PBEsol+SOC predicts that the (0001) surface of VAu3 [P63/mmc] (4.6 Å film) (remark: not the ground state) has a magnetic moment of 0.71 μB/atom.